Calculated properties

| Formula | Space group | Case | Functional | Remark | Result |
|---|---|---|---|---|---|
| Mn2IrCo2PdGa2 | P-4m2, No. 115 | +2.4% biaxial strain in the (001) plane | PET-OMat-S (machine-learned potential) | - | strain energy per atom 8.547 meV/atom; average in-plane stress (σxx + σyy)/2 (tensile > 0) 4.407 GPa |
| C3H6N8 | P-1, No. 2 | +2% biaxial strain in the (001) plane, other dimensions held | rVV10 | - | strain energy per atom 1.135 meV/atom; average in-plane stress (σxx + σyy)/2 (tensile > 0) 1.010 GPa |
| Ni12AlP3 | P4/mmm, No. 123 | +1.6% biaxial strain in the (100) plane, other dimensions held | PET-MAD-S 1.6 (machine-learned potential) | - | strain energy per atom 7.470 meV/atom; average in-plane stress (σxx + σyy)/2 (tensile > 0) 6.858 GPa |
| B1 yttrium nitride | - | +2% uniaxial strain along [001] | PBEsol | - | strain energy per atom 5.174 meV/atom; uniaxial stress σ (positive in tension) 5.628 GPa |
| Pb7SSe4Te2 | R-3m, No. 166 | -0.8% uniaxial strain along [11-20] | PBEsol | - | strain energy per atom 0.331 meV/atom; uniaxial stress σ (positive in tension) -0.441 GPa |
| Ba2Pd6GaAs | R-3m, No. 166 | -1% uniaxial strain along [0001] | r2SCAN+rVV10 | - | strain energy per atom 0.503 meV/atom; uniaxial stress σ (positive in tension) -0.692 GPa |
| Sn2Ge5Se3Te4 | Cm, No. 8 | +2% biaxial strain in the (100) plane | r2SCAN | - | strain energy per atom 5.519 meV/atom; average in-plane stress (σxx + σyy)/2 (tensile > 0) 1.563 GPa |
| antimony telluride | P-3m1, No. 164 | +2% uniaxial strain along [1-100] | SCAN+rVV10 | - | strain energy per atom 2.339 meV/atom; uniaxial stress σ (positive in tension) 1.119 GPa |
| Al3N2As | Cmc21, No. 36 | +0.75% biaxial strain in the (001) plane | r2SCAN | - | strain energy per atom 1.465 meV/atom; average in-plane stress (σxx + σyy)/2 (tensile > 0) 2.399 GPa |
| ordered Hg0.8Zn0.2Se0.2Te0.8 | I-4m2, No. 119 | -2% biaxial strain in the (001) plane | Stillinger-Weber (force field) | - | strain energy per atom 4.473 meV/atom; average in-plane stress (σxx + σyy)/2 (tensile > 0) -1.125 GPa |
| La4N2O3 | C2/m, No. 12 | +1.6% biaxial strain in the (001) plane | SevenNet-l3i5 (machine-learned potential) | - | strain energy per atom 4.040 meV/atom; average in-plane stress (σxx + σyy)/2 (tensile > 0) 2.037 GPa |
| ordered Cd0.6Hg0.4Se0.4Te0.6 | Cm, No. 8 | +1.6% biaxial strain in the (001) plane | r2SCAN | - | strain energy per atom 3.606 meV/atom; average in-plane stress (σxx + σyy)/2 (tensile > 0) 1.170 GPa |
| body-centered tetragonal indium | - | +2% uniaxial strain along [001] | PBEsol | doubtful: the k-mesh, or the interpolation on it, may be too coarse | strain energy per atom 1.327 meV/atom; uniaxial stress σ (positive in tension) 0.731 GPa |
| Ba4ZrTaRu2O12 | R-3m, No. 166 | +0.5% biaxial strain in the (0001) plane | MACE-MPA-0 (machine-learned potential) | - | strain energy per atom 0.459 meV/atom; average in-plane stress (σxx + σyy)/2 (tensile > 0) 0.990 GPa |
| α-WB | I41/amd | +4.5% uniaxial strain along [100], other dimensions held | CHGNet 0.3.0 (machine-learned potential) | - | strain energy per atom 18.08 meV/atom; uniaxial stress σ (positive in tension) 11.66 GPa |
| CoPd | Pmma | +1.5% biaxial strain in the (001) plane | MEAM (force field) | - | strain energy per atom 9.855 meV/atom; average in-plane stress (σxx + σyy)/2 (tensile > 0) 7.845 GPa |